Computed values

Sc6C2AsS3 [C2/m] was studied in DFT (r2SCAN), where its Sc 3d contribution to N(EF) in states per eV per Sc atom equals 0.32, its C 2p contribution to N(EF) in states per eV per C atom equals 0.035, its As 4s contribution to N(EF) in states per eV per As atom equals 0.001, its As 4p contribution to N(EF) in states per eV per As atom equals 0.064 and its S 3p contribution to N(EF) in states per eV per S atom equals 0.032.
Within DFT (r2SCAN), Li8LuO6 [R-3] is found to have a Lu 5d contribution to N(EF) in states per eV per Lu atom of 0.016, a Lu 4f contribution to N(EF) in states per eV per Lu atom of 0.79 and an O 2p contribution to N(EF) in states per eV per O atom of 0.95.
Within DFT (r2SCAN), Co3Hf2Mo [P63/mmc] is found to have a Hf 5d contribution to N(EF) in states per eV per Hf atom of 0.47, a Mo 4d contribution to N(EF) in states per eV per Mo atom of 0.58 and a Co 3d contribution to N(EF) in states per eV per Co atom of 0.53.
Ge2La3Zn3 [Cmcm] was studied in DFT (r2SCAN), where its La 5d contribution to N(EF) in states per eV per La atom equals 1.09, its La 4f contribution to N(EF) in states per eV per La atom equals 0.064, its Zn 3d contribution to N(EF) in states per eV per Zn atom equals 0.011, its Ge 4s contribution to N(EF) in states per eV per Ge atom equals 0.013 and its Ge 4p contribution to N(EF) in states per eV per Ge atom equals 0.15.
Within DFT (r2SCAN), Al2CoLa [Cmcm] is found to have a La 5d contribution to N(EF) in states per eV per La atom of 0.46, a La 4f contribution to N(EF) in states per eV per La atom of 0.051, a Co 3d contribution to N(EF) in states per eV per Co atom of 0.47 and an Al 3p contribution to N(EF) in states per eV per Al atom of 0.25.
BaMg2Au2Ga2 [R-3m] was studied in DFT (r2SCAN), where its Ba 5d contribution to N(EF) in states per eV per Ba atom equals 0.80, its Au 5d contribution to N(EF) in states per eV per Au atom equals 0.081, its Ga 4s contribution to N(EF) in states per eV per Ga atom equals 0.040 and its Ga 4p contribution to N(EF) in states per eV per Ga atom equals 1.01.
Within DFT (r2SCAN), Cu2InZr2 [P42/mnm] is found to have a Zr 4d contribution to N(EF) in states per eV per Zr atom of 0.74, a Cu 3d contribution to N(EF) in states per eV per Cu atom of 0.095, an In 5s contribution to N(EF) in states per eV per In atom of 0.013 and an In 5p contribution to N(EF) in states per eV per In atom of 0.13.
Within DFT (r2SCAN), Ga9Ho3Pd2 [Immm] is found to have a Ho 5d contribution to N(EF) in states per eV per Ho atom of 0.30, a Pd 4d contribution to N(EF) in states per eV per Pd atom of 0.13, a Ga 4s contribution to N(EF) in states per eV per Ga atom of 0.031 and a Ga 4p contribution to N(EF) in states per eV per Ga atom of 0.090.
Within DFT (r2SCAN), MgO6RhTe [P-31c] is found to have a Rh 4d contribution to N(EF) in states per eV per Rh atom of 1.52, a Te 5s contribution to N(EF) in states per eV per Te atom of 0.015, a Te 5p contribution to N(EF) in states per eV per Te atom of 0.023 and an O 2p contribution to N(EF) in states per eV per O atom of 0.24.
Within DFT (r2SCAN), Al5Cr [P6322] is found to have a Cr 3d contribution to N(EF) in states per eV per Cr atom of 0.88 and an Al 3p contribution to N(EF) in states per eV per Al atom of 0.14.
Within DFT (r2SCAN), AuYZn4 [Cmcm] is found to have an Y 4d contribution to N(EF) in states per eV per Y atom of 1.21, an Au 5d contribution to N(EF) in states per eV per Au atom of 0.068 and a Zn 3d contribution to N(EF) in states per eV per Zn atom of 0.009.
Within DFT (r2SCAN), B2Fe5Hf2Si [P4/mbm] is found to have a Hf 5d contribution to N(EF) in states per eV per Hf atom of 0.20, a Fe 3d contribution to N(EF) in states per eV per Fe atom of 0.65, a Si 3p contribution to N(EF) in states per eV per Si atom of 0.055 and a B 2p contribution to N(EF) in states per eV per B atom of 0.070.
Within DFT (r2SCAN), GePZr3 [Cmcm] is found to have a Zr 4d contribution to N(EF) in states per eV per Zr atom of 0.94, a Ge 4s contribution to N(EF) in states per eV per Ge atom of 0.015, a Ge 4p contribution to N(EF) in states per eV per Ge atom of 0.11 and a P 3p contribution to N(EF) in states per eV per P atom of 0.072.
CoPt7 [Fm-3m] was studied in DFT (r2SCAN), where its Co 3d contribution to N(EF) in states per eV per Co atom equals 0.24 and its Pt 5d contribution to N(EF) in states per eV per Pt atom equals 0.96.
Within DFT (r2SCAN), Sc3MnGa3 [C2/m] is found to have a Sc 3d contribution to N(EF) in states per eV per Sc atom of 0.67, a Mn 3d contribution to N(EF) in states per eV per Mn atom of 0.38, a Ga 4s contribution to N(EF) in states per eV per Ga atom of 0.012 and a Ga 4p contribution to N(EF) in states per eV per Ga atom of 0.24.
CuGd3In2Mg3 [P-62m] was studied in DFT (r2SCAN), where its Gd 5d contribution to N(EF) in states per eV per Gd atom equals 0.77, its Gd 4f contribution to N(EF) in states per eV per Gd atom equals 0.025, its Cu 3d contribution to N(EF) in states per eV per Cu atom equals 0.035, its In 5s contribution to N(EF) in states per eV per In atom equals 0.013 and its In 5p contribution to N(EF) in states per eV per In atom equals 0.46.
Au2Gd [I4/mmm] was studied in DFT (r2SCAN), where its Gd 5d contribution to N(EF) in states per eV per Gd atom equals 0.61, its Gd 4f contribution to N(EF) in states per eV per Gd atom equals 0.041 and its Au 5d contribution to N(EF) in states per eV per Au atom equals 0.037.
Within DFT (r2SCAN), C2NZr8 [C2/m] is found to have a Zr 4d contribution to N(EF) in states per eV per Zr atom of 0.69, a C 2p contribution to N(EF) in states per eV per C atom of 0.12 and a N 2p contribution to N(EF) in states per eV per N atom of 0.057.
Within DFT (r2SCAN), Cu2Mn3TiS8 [R-3m] is found to have a Cu 3d contribution to N(EF) in states per eV per Cu atom of 0.19, a Mn 3d contribution to N(EF) in states per eV per Mn atom of 0.45, a Ti 3d contribution to N(EF) in states per eV per Ti atom of 0.81 and a S 3p contribution to N(EF) in states per eV per S atom of 0.33.
Within DFT (r2SCAN), Am5O12Ta2 [C2/m] is found to have an Am 6d contribution to N(EF) in states per eV per Am atom of 0.043, an Am 5f contribution to N(EF) in states per eV per Am atom of 1.26, a Ta 5d contribution to N(EF) in states per eV per Ta atom of 0.13 and an O 2p contribution to N(EF) in states per eV per O atom of 0.038.
Ni5SiZr [P4/mmm] was studied in DFT (r2SCAN), where its Zr 4d contribution to N(EF) in states per eV per Zr atom equals 0.12, its Ni 3d contribution to N(EF) in states per eV per Ni atom equals 0.23 and its Si 3p contribution to N(EF) in states per eV per Si atom equals 0.31.
Within DFT (r2SCAN), As2Pd2Sr [P4/nmm] is found to have a Sr 4d contribution to N(EF) in states per eV per Sr atom of 0.34, a Pd 4d contribution to N(EF) in states per eV per Pd atom of 0.38, an As 4s contribution to N(EF) in states per eV per As atom of 0.047 and an As 4p contribution to N(EF) in states per eV per As atom of 0.53.
Within DFT (r2SCAN), La2Pd6Ge [R-3m] is found to have a La 5d contribution to N(EF) in states per eV per La atom of 0.53, a La 4f contribution to N(EF) in states per eV per La atom of 0.052, a Pd 4d contribution to N(EF) in states per eV per Pd atom of 0.17, a Ge 4s contribution to N(EF) in states per eV per Ge atom of 0.048 and a Ge 4p contribution to N(EF) in states per eV per Ge atom of 0.47.
Within DFT (r2SCAN), Zr3Pd4As4 [Pm] is found to have a Zr 4d contribution to N(EF) in states per eV per Zr atom of 0.20, a Pd 4d contribution to N(EF) in states per eV per Pd atom of 0.068, an As 4s contribution to N(EF) in states per eV per As atom of 0.004 and an As 4p contribution to N(EF) in states per eV per As atom of 0.067.